{"formula": "InGeS₃", "sg": "C2/m, #12", "case": "electrons in the conduction band", "xc": "HSE06+SOC", "maximum PF/τ at 300 K [×10¹⁰ W/(m K² s)]": 8.4, "maximum PF/τ at 600 K [×10¹⁰ W/(m K² s)]": 23, "maximum PF/τ at 900 K [×10¹⁰ W/(m K² s)]": 37}
{"formula": "AgPd(BF4)F2", "sg": "P1", "xc": "r²SCAN", "electron Fröhlich coupling constant": 16.9, "hole Fröhlich coupling constant": 9.66, "mean LO phonon frequency ω_LO [meV]": 28}
{"formula": "In₂ZrF₁₁", "sg": "Ibam, #72", "xc": "HSE06", "clamped-ion dielectric permittivity ε(∞)": 2.57, "index of refraction": 1.60, "linear birefringence": 0.301, "R (below E_g)": 0.054, "electronic polarisability [Å³ per formula unit]": 16.2}
{"formula": "Tl₂PdCl₄", "sg": "P4/mmm, #123", "xc": "r2SCAN+rVV10", "√⟨u_c²⟩ of Tl at 298 K [Å]": 0.161, "u_rms of Tl perpendicular to c at 298 K [Å]": 0.179, "√⟨u_c²⟩ of Pd at 298 K [Å]": 0.150, "u_rms of Pd perpendicular to c at 298 K [Å]": 0.134, "√⟨u_c²⟩ of Cl at 298 K [Å]": 0.188, "u_rms of Cl perpendicular to c at 298 K [Å]": 0.146}
{"formula": "InAsS₃", "sg": "Cmc2₁, #36", "xc": "HSE06", "clamped-ion dielectric permittivity ε(∞)": 8.61, "index of refraction": 2.93, "linear birefringence": 0.823, "R (below E_g)": 0.242, "electronic polarisability [Å³ per formula unit]": 18.7}
{"formula": "bismuth pyrotitanate", "sg": "Fd-3m, #227", "case": "electrons in the conduction band", "xc": "HSE06+SOC", "600 K Seebeck coefficient when doped to 1e+18 carriers per cubic centimeter [μV/K]": -731, "600 K Seebeck coefficient when doped to 1e+19 carriers per cubic centimeter [μV/K]": -533, "600 K Seebeck coefficient when doped to 1e+20 carriers per cubic centimeter [μV/K]": -337, "600 K Seebeck coefficient when doped to 1e+21 carriers per cubic centimeter [μV/K]": -154}
{"formula": "Li4Al3Ge3O12Cl", "sg": "P-43n", "xc": "r²SCAN", "wavenumber of the highest-lying longitudinal polar phonon [cm^-1]": 908}
{"formula": "YbAgBi", "sg": "P63mc", "case": "holes", "xc": "r2SCAN+SOC", "remark": "The undoped crystal's own electrons and holes change the coefficient by 10 μV/K or more up to 10²¹ per cm³ at 300 K, up to 10²¹ at 600 K and up to 10²¹ at 900 K, and the second set's often at heavier doping and lower temperature too. Those values, of which some even have their sign reversed, hang on the overlap, and on giving electrons and holes the same relaxation time. r2SCAN can close a real gap", "300 K Seebeck coefficient when doped to 1e+18 carriers per cubic centimeter [μV/K]": -58, "300 K Seebeck coefficient when doped to 1e+19 carriers per cubic centimeter [μV/K]": -58, "300 K Seebeck coefficient when doped to 1e+20 carriers per cubic centimeter [μV/K]": -59, "300 K Seebeck coefficient when doped to 1e+21 carriers per cubic centimeter [μV/K]": -70}
{"formula": "HfZr₂Ni₄Sb₄", "sg": "I-42m, #121", "case": "hole carriers", "xc": "r2SCAN+SOC", "remark": "The undoped crystal's own electrons and holes change the coefficient by 10 μV/K or more up to 10¹⁸ per cm³ at 600 K and up to 10¹⁹ at 900 K, and the second set's often at heavier doping and lower temperature too. Those values, of which some even have their sign reversed, hang on the gap, and on giving electrons and holes the same relaxation time. HSE06 gives these bands a gap of 0.82 eV", "300 K Seebeck coefficient when doped to 1e+18 carriers per cubic centimeter [μV/K]": 621, "300 K Seebeck coefficient when doped to 1e+19 carriers per cubic centimeter [μV/K]": 423, "300 K Seebeck coefficient when doped to 1e+20 carriers per cubic centimeter [μV/K]": 236, "300 K Seebeck coefficient when doped to 1e+21 carriers per cubic centimeter [μV/K]": 94}
{"formula": "SrCdAsH", "sg": "P6₃mc, #186", "xc": "r²SCAN", "one-dimensional rms displacement of Sr atoms at 298 K [Å]": 0.100, "one-dimensional rms displacement of Cd atoms at 298 K [Å]": 0.104, "one-dimensional rms displacement of As atoms at 298 K [Å]": 0.093, "one-dimensional rms displacement of H atoms at 298 K [Å]": 0.168}
{"formula": "NiRhTaO6", "sg": "P42nm", "xc": "r2SCAN+U and HSE06", "single-crystal elastic constant C11 [GPa]": 255, "single-crystal elastic constant C12 [GPa]": 179, "single-crystal elastic constant C13 [GPa]": 155, "single-crystal elastic constant C33 [GPa]": 372, "single-crystal elastic constant C44 [GPa]": 102, "single-crystal elastic constant C66 [GPa]": 190}
{"formula": "NaBaPdH₃", "sg": "P6₃/mmc, #194", "xc": "r2SCAN+SOC", "relaxation-time-normalized electrical conductivity of the undoped crystal parallel to the a axis at 900 K [×10¹⁸ per Ω m s]": 0.00014, "c-axis electrical conductivity per relaxation time σ/τ of the undoped material at 900 K [×10¹⁸ per Ω m s]": 0.00039}